Calculated properties

TiIn (P4/mmm, No. 123) by r²SCAN → calculated density 6.97 g/cc, decomposition energy ΔE_d (compound minus competing phases) -26 meV/atom, cohesive energy E_c 3.80 eV/atom, density of states at the Fermi level 0.37 per eV per atom
InSbSe2 (R-3m, No. 166) by r2SCAN+rVV10 → G-modulus 25 GPa, E 63 GPa
Lu3S4 (I4/mmm) by the Boltzmann equation for a metal (on r2SCAN's electron-phonon coupling, with PBEsol's spin-orbit correction) → electron mean free path at 300 K 10.4 nm, phonon contribution to the electrical resistivity at 300 K 24.47 μΩ cm, r2SCAN resistivity of a square wire of width 8 nm at 300 K, including any spin-orbit correction 39.6 μΩ cm, τ_Drude (300 K, r2SCAN, SOC-corrected where applicable) 12.7 fs, maximum-to-minimum directional resistivity ratio from r2SCAN with any spin-orbit coupling correction 1.35, lowest principal value of ρ_e-ph at 300 K from r2SCAN with any correction for spin-orbit interaction 22.37 μΩ cm
Ba6Bi3O (Cmc2_1, No. 36), (131) surface plane by PBEsol → surface energy σ 0.38 J/m^2